Simulation summary

We ran HSE06 on r2SCAN geometries on an O atom (bonded to 2 Ga and 2 Zn; 2.95 Å from the defect) at an O vacancy (charge 0; the missing O was bonded to 3 Ga; nearest metals Ga at 1.4 Å, Ga at 1.6 Å, Ga at 2.0 Å, Ga at 2.8 Å and Zn at 3.1 Å) in amorphous Ga-Zn oxide (Ga:Zn = 5:1) (remark: such values missed their lab check; a learned potential made the glass; the sign means little, as η is near 1) and found that its NQCC C_Q for ¹⁷O is 3.04 MHz.

When the reaction Zr(N(CH3)2)3Cp(g) + 2 SiH3CH3(g) → ZrSi2(s) + 3 CH3NCH2(g) + 7/2 C2H4(g) + 3 H2(g) is calculated with rev-vdW-DF2 (remark: this method missed its lab check, putting depositions too far uphill), the reaction energy (electronic) is 5.49 eV, the Gibbs reaction energy at 200 °C, all gases at 1 bar each is 0.71 eV, the Gibbs reaction energy at 300 °C, all gases at 1 bar each is -0.19 eV and the Gibbs reaction energy at 400 °C, all gases at 1 bar each is -1.09 eV.

When an ordered monolayer of the amine C4H11N (R-NH2 → RNH2*, R = butyl) on bare (0001)-oriented rhenium surface (Γ = 5.08 molecules nm⁻², 1/cell) is calculated with rev-vdW-DF2, the no. of gauche bonds in tails is 0 per cell, the mean number of adsorbate–substrate bonds is 1 per molecule and the N(molecule)–Re(surface) bond length is 2.32 Å.

When antipolar orthorhombic (Pbca) HfO2 with Y on 6.25% of the cation sites and Nb on 6.25% of the cation sites (clamped to the polar phase's (001) plane at +2% biaxial strain, in its own lowest orientation, one quasi-random Hf28Y2Nb2O64 cell) is calculated with GGA-PBEsol (remark: not checked against measurements), the shortest pseudocubic lattice parameter is 4.924 Å, the intermediate axis length of the pseudocubic unit cell is 5.130 Å and the longest pseudocubic lattice constant is 5.341 Å.

When the reaction Rh(EtCp)(cod)* → Rh(cyclo[CH2CH2CHCHCH2CHCHCH])(EtCp)* + H* on Rh(111) precovered with 5.7 CO per nm² (1.57 nm² cell, cod: 1,5-cyclooctadiene) is calculated with optB88-vdW//rev-vdW-DF2 (remark: the same calculation in rev-vdW-DF2 missed its lab check on clean surfaces' barriers; the barrier may be too high, as the path starts above the reactants' lowest state; any barrier to entering the layer is left out), the apparent activation energy relative to the gas-phase reactant is -1.84 eV.

We ran PBEsol ΔSCF on r2SCAN+rVV10 geometries on a C atom (in C5HF6O2; bonded to 3 F and C; C-F 1.32 to 1.35 Å, C-C 1.55 Å) of reacted hexafluoroacetylacetone (enol) (split into C5HF6O2 (on In) and H (on O)) on hydroxylated bixbyite In2O3(111), with 3.4 bridging OH per nm² (coverage 0.56 per nm²) (remark: not checked against measurements; other products may be lower; less sure, as electrons probably drifted into a level that the hole pulls down) and found that its C 1s core-level shift (CLS) referenced to C in gas-phase hfacH bound to 3 F and C with bond lengths to heavy atoms of 1.34, 1.34, 1.34 and 1.52 Å is -2.42 eV.

When the recoil ejection of ZnCl from the surface of originally bare wurtzite ZnO(10-10) on which O has been replaced by 2 Cl at 4.5 per nm² (outward-normal kick to the whole ZnCl group incl. shared ligands, 1 Zn-O, 2 Zn-Cl and 1 Cl-Zn bonds to the surface, Zn 1.23 Å below the highest atom, 1.34 nm² cell, 0 K, one trajectory, 9.182 eV recoil, departing fragment = kicked atoms plus ligands that stayed on them, minus any that broke away) is calculated with r2SCAN molecular dynamics (remark: may be off, as the trajectory didn't conserve energy well), the retarding force on the leaving fragment at 108.59 fs is 2.73 eV/Å, the retarding force on the leaving fragment at 135.1 fs is 2.55 eV/Å, the retarding force on the leaving fragment at 186.58 fs is -0.50 eV/Å, the retarding force on the leaving fragment at 240.42 fs is 0.52 eV/Å and the retarding force on the leaving fragment at 303.41 fs is 1.35 eV/Å.

We ran r2SCAN meta-GGA on a Mg–Mg defect pair (Mg<sub>Sc</sub>–Mg<sub>Sc</sub>) in bixbyite Sc<sub>2</sub>O<sub>3</sub> (ground-state structure at each charge state q) (remark: the pair may not be bound; not checked against measurements) and found that its Ω<sub>rel</sub> for q = -2 with E<sub>F</sub> at the valence-band maximum is -0.9 Å3, its charge-state -2 relaxation volume, Fermi level pinned to the conduction band edge is -3.6 Å3, its (dE_f/dε_∥)_min over orientations, (001) biaxial strain, tension positive, q = -2, E<sub>F</sub> = E<sub>VBM</sub> is 8 meV/%, its largest (most positive) strain derivative of the formation energy among defect orientations, (001) biaxial tension, charge state -2, Fermi level at the valence band maximum is 16 meV/%, its rate of change of the formation energy with uniaxial-stress tensile strain along [110], q = -2, Fermi energy at the valence band edge, lowest value over orientations is -2 meV/% and its max. dE_f/dε over orientations (uniaxial stress ∥ [110], tensile ε > 0, q = -2, E<sub>F</sub> = E<sub>VBM</sub>) is 13 meV/%.

We ran GGA-PBEsol on the band of the bend of OH bonded to Ga and In (the higher in wavenumber of 2 such; one mode per cell) at the reacting site after the step O-ZrCl3* + H2O → O-ZrCl2(OH)* + HCl (earlier: ZrCl4 binds at O-H and loses Cl as HCl) on amorphous InGaZnO<sub>4</sub> with 6.9 OH/nm² (A<sub>cell</sub> = 1.2 nm²) (remark: such values missed their lab check in r2SCAN+rVV10; one small patch, and a learned potential made the glass; other bonds also changed, which the equation doesn't show; the product may have lower forms) and found that its harmonic vibrational frequency is 1117 cm⁻¹.

When a C atom (in C4H10Al; bonded to 3 H and C; one of 2 alike) of the adsorbed product of the step O-H* + AlEt3 → O-AlEt2* + C2H6 on hydroxylated hexagonal La<sub>2</sub>O<sub>3</sub>(0001) with a surface OH concentration of 10.0 × 10¹⁴ cm⁻² (surface coverage 0.83 nm⁻²) is calculated with PBEsol ΔSCF on r2SCAN+rVV10 geometries (remark: not checked against measurements; one of several forms of this termination; the surface is metastable, as it has a lower form; the product may have lower forms; a little less sure, as it converged slowly), the C 1s core-level shift with respect to C bound to 3 H and one C in gas-phase triethylaluminum is -1.61 eV.

We ran transition-state theory on ωB97M-V//r2SCAN+rVV10 on the reaction O-H* + SiH(NMe2)3 → O-SiH(NMe2)2* + HNMe2 (first ligand exchange) on germanium (100)-(2×1) surface passivated with one OH and one H per dimer, OH groups in a line on one side of the dimer row (lateral cell area of 1.28 nm²) (remark: r2SCAN+rVV10 missed its lab check on barriers) and found that its log10 of the surface reaction rate constant in s⁻¹, starting from the adsorbed state, at 100 °C is 2.8, its log10 of the surface reaction rate constant in s⁻¹, starting from the adsorbed state, at 200 °C is 4.9, its log10 of the surface reaction rate constant in s⁻¹, starting from the adsorbed state, at 300 °C is 6.2 and its log10 of the surface reaction rate constant in s⁻¹, starting from the adsorbed state, at 400 °C is 7.1.

When Sr incorporated on the Hf sublattice in ZrHfO<sub>4</sub> in No. 4 (ordered phase of the alloy) is calculated with r2SCAN with HSE06 band edges + a polaron self-interaction correction (remark: a charge may not be stable), the zero-phonon line energy E<sub>ZPL</sub> for capture of an electron by the defect with charge -1 is 4.46 eV, the structural relaxation energy after a defect of charge -1 captures an electron is 1.39 eV, the mean phonon energy ħω for electron capture at q = -1 is 65 meV, the lower limit on the Huang–Rhys factor for electron capture by a center of charge -1 is 21.3, the classical ΔE<sub>b</sub> for nonradiative electron capture at charge -1 is 1.68 eV and the emission linewidth at 300 K for electron capture by the -1 charge state is 0.77 eV.

We ran r2SCAN meta-GGA on an O atom (bonded to 4 In; 2.60 Å from the defect) at an O vacancy with one H 2.8 Å away (charge -1; as H on metal; the missing O was bonded to 3 In; the metals nearest to the vacant site are In at 1.5 Å, In at 1.9 Å, In at 2.3 Å, In at 2.8 Å and In at 3.4 Å) in a-In-Zn-O (cation ratio In:Zn = 5:1) (remark: such values missed their lab check; a learned potential made the glass; metals trap two of the electrons, and in HSE06 such forms are almost never as stable as charge +1) and found that its NQCC C_Q for ¹⁷O is 2.56 MHz and its asymmetry parameter of the nuclear quadrupole interaction is 0.52.

When the reaction MoO2Cl2* + Si* → MoO2Cl* + SiCl* on Si-terminated Mo3Si(110) precovered with 11.8 O per nm² (lateral cell area: 1.35 nm²) is calculated with harmonic transition-state theory on RPBE//rev-vdW-DF2 (remark: the surface itself rearranges; the layer rearranges into a higher form than its reference, and a lower one may exist; it may split as it lands; the layer has a lower arrangement that the search missed; the barrier may be too high, as the path starts above the reactants' lowest state), the common logarithm of the rate constant of the forward reaction in s⁻¹ per site, at 200 °C and unit coverages is -30.9, the common logarithm of the rate constant of the forward reaction in s⁻¹ per site, at 300 °C and unit coverages is -23.2 and the common logarithm of the rate constant of the forward reaction in s⁻¹ per site, at 400 °C and unit coverages is -17.8.

We ran binary-encounter-Bethe (BEB) theory on G0W0 levels//ωB97X-D3(BJ) on gaseous LaCl3(NMe3) (name: trichloro(trimethylamine)lanthanum) (remark: not checked against measurements) and found that its total ionisation cross section σ<sub>ion</sub> for 12 eV electrons is 0.959 Å², its total ionisation cross section σ<sub>ion</sub> for 15 eV electrons is 4.56 Å², its total ionisation cross section σ<sub>ion</sub> for 20 eV electrons is 10.6 Å², its total ionisation cross section σ<sub>ion</sub> for 30 eV electrons is 19.0 Å², its total ionisation cross section σ<sub>ion</sub> for 50 eV electrons is 25.8 Å² and its total ionisation cross section σ<sub>ion</sub> for 70 eV electrons is 27.0 Å².

We ran ωB97X-D3(BJ) on the reactant-complex minimum on the gas-phase potential energy surface for the addition MoOCl<sub>3</sub> + N<sub>2</sub>H<sub>4</sub> → Mo(NH<sub>2</sub>NH)(OH)Cl<sub>3</sub> (S = 1/2) and found that its entropy relative to the separated reactants at 298 K and 1 bar is -182.9 J/(mol K), its total Hirshfeld charge of the reactant 1 fragment is -0.27 e and its integrated spin density on the atoms of reactant 1 is 0.99.